{"compound": "CH2OH adsorbed on Cu(111)", "method": "optB88-vdW//rev-vdW-DF2", "remark": "the same calculation in rev-vdW-DF2 missed its lab check", "formation energy relative to CH4(g), H2O(g) and H2(g) [eV]": 1.84}
{"compound": "loss of H⁺ from [Ru(C2H4NO2)(H2O)4]²⁺ to form [Ru(C2H4NO2)(OH)(H2O)3]⁺ in aqueous solution", "system": "ligand, in any protonation state: glycinate", "method": "ωB97M-V/SMD//B3LYP-D4 with 12 explicit outer waters", "remark": "this method missed its lab check; the method's mean absolute error on like measurements is 1.6 log units", "pK_a at 25 °C": 0.3, "ΔG°_rxn(25 °C) [kJ mol⁻¹]": 1.6}